DFT results

When a self-trapped hole (STH) in Cd3Mg2TeS4 (I-4m2) is calculated with r²SCAN+rVV10 (remark: no self-trapped carrier was found), the trapping energy is 0.00 eV.
We ran r2SCAN on a self-trapped hole (STH) in AlGaZn3Se6 (R3) and found that its trapping energy is 0.05 eV, its level above valence band is 0.51 eV and its distortion energy is 0.46 eV.
We ran r2SCAN on a self-trapped hole (STH) in α-elemental boron (R-3m) (remark: no self-trapped carrier was found) and found that its trapping energy is 0.00 eV.
We ran r²SCAN+rVV10 on a self-trapped hole in 3R-WS2 (R3m) (remark: no self-trapped carrier was found) and found that its trapping energy is 0.00 eV.
When a self-trapped hole (STH) in HgLiCsTe2 (I-4m2) is calculated with r²SCAN+rVV10 (remark: no self-trapped carrier was found), the trapping energy is 0.00 eV.
We ran r²SCAN+rVV10 on a self-trapped hole in C10H16N2O7 (P1) and found that its trapping energy is 0.49 eV, its level above valence band is 1.04 eV and its distortion energy is 0.55 eV.
When a self-trapped hole (STH) in CuYCaTeSe2 (Cmcm) is calculated with r²SCAN+rVV10 (remark: no self-trapped carrier was found), the trapping energy is 0.00 eV.
We ran r2SCAN on a self-trapped electron in BaSr3O4 (Cmmm) (remark: no self-trapped carrier was found) and found that its trapping energy is 0.00 eV.
We ran r2SCAN on a self-localized electron in ZnMg3O4 (P-43m) (remark: no self-trapped carrier was found) and found that its trapping energy is 0.00 eV.
When a self-trapped hole (STH) in NbS4 (C2/c) is calculated with r²SCAN+rVV10 (remark: no self-trapped carrier was found), the trapping energy is 0.00 eV.
When a self-trapped hole in GaAl2N3 (Cc) is calculated with r2SCAN (remark: no self-trapped carrier was found), the trapping energy is 0.00 eV.
When a self-localized electron in chalcopyrite MgGeSb2 is calculated with r²SCAN+rVV10 (remark: no self-trapped carrier was found), the trapping energy is 0.00 eV.
We ran r2SCAN on a self-trapped hole (STH) in columbite-type magnesium metavanadate and found that its trapping energy is 0.38 eV, its level above valence band is 1.27 eV, its distortion energy is 0.89 eV and its hopping barrier is 0.22 eV.
When a self-trapped hole (STH) in orthorhombic scandium(III) molybdate is calculated with r2SCAN, the trapping energy is 0.63 eV, the level above valence band is 1.59 eV, the distortion energy is 0.96 eV and the hopping barrier is 0.27 eV.
When a self-trapped hole (STH) in Cd3MgSe4 (P-43m) is calculated with r²SCAN+rVV10 (remark: no self-trapped carrier was found), the trapping energy is 0.00 eV.
We ran r2SCAN on a self-localized electron in PbNaB5O9 (P2_1/c) and found that its trapping energy is 0.92 eV, its level below conduction band is 2.46 eV, its distortion energy is 1.54 eV and its hopping barrier is 0.33 eV.
When a self-trapped hole in Sn2O(SO4) (P-421c) is calculated with r2SCAN, the trapping energy is 1.01 eV, the level above valence band is 2.31 eV, the distortion energy is 1.30 eV and the hopping barrier is 0.49 eV.
We ran r²SCAN+rVV10 on a self-trapped hole (STH) in SiAs4Se8 (F-43m) (remark: no self-trapped carrier was found) and found that its trapping energy is 0.00 eV.
When a self-trapped hole (STH) in CuAgGeSe3 (Cc) is calculated with r2SCAN (remark: no self-trapped carrier was found), the trapping energy is 0.00 eV.
When a self-localized electron in barium fluosilicate (R-3m) is calculated with r2SCAN, the trapping energy is 0.97 eV, the level below conduction band is 4.88 eV, the distortion energy is 3.91 eV and the hopping barrier is 0.97 eV.
We ran r2SCAN on a self-trapped hole (STH) in InZn3CuS5 (P1) (remark: no self-trapped carrier was found) and found that its trapping energy is 0.00 eV.
We ran r²SCAN+rVV10 on a self-trapped hole (STH) in orthorhombic dibismuth triselenide (Pnma) (remark: no self-trapped carrier was found) and found that its trapping energy is 0.00 eV.
We ran r2SCAN on a self-trapped hole (STH) in Nb3TaLi4O12 (R3) and found that its trapping energy is 0.73 eV, its level above valence band is 2.08 eV, its distortion energy is 1.35 eV and its hopping barrier is 0.20 eV.
We ran r2SCAN on a self-localized electron in monoclinic sodium metathioantimonite (C2/c) (remark: no self-trapped carrier was found) and found that its trapping energy is 0.00 eV.